Computed values

r2SCAN+D3(BJ) predicts that BiSbAs2 in R3m has an average DOS within approximately ±0.2 eV of the Fermi level of 0.152 states/eV per atom.

DFT-PBEsol predicts that CoNi2 in I4/mmm (ε_biax = -1% in the (001) plane) has a volume per atom of 10.3 Å³ per atom.

DFT (r2SCAN) predicts that InGa5B2P8 in R3m (remark: doubtful: the gap is so narrow that the bands may be inverted) has an orientationally averaged effective hole mass (harmonic average) of 0.355 mₑ.

rVV10 predicts that ZnPSeS2 in C2/m has a volume per atom of 21.8 Å³ per atom.